amorphous InGaZnO4, In atom (bonded to 4 O and 1 H; to 5 O without the defect; 1.91 Å from the defect) at an O vacancy holding one H (charge +1; as H on metal; the missing O was bonded to 1 In, 2 Ga and 1 Zn; nearest metals Zn at 2.0 Å, Ga at 2.2 Å, In at 2.3 Å, Zn at 3.3 Å and Ga at 3.4 Å) / HSE06 on r2SCAN geometries (remark: such values missed their lab check, which had only other elements; a learned potential made the glass; includes a lasting rearrangement of the glass) / quadrupole coupling C_Q of ¹¹⁵In: 138 MHz
amorphous multicomponent oxide with In, Ga and Zn cations in a mole ratio of 2:1:1, In atom (bonded to 6 O; 3.76 Å from the defect) at an O vacancy (charge +2; the missing O was bonded to 1 In and 2 Ga; nearest metals Ga at 2.3 Å, In at 2.5 Å, Ga at 2.6 Å, In at 3.1 Å and In at 3.6 Å) / LAK on r2SCAN geometries (remark: such values missed their lab check, which had only other elements; a learned potential made the glass) / quadrupole coupling C_Q of ¹¹⁵In: 278 MHz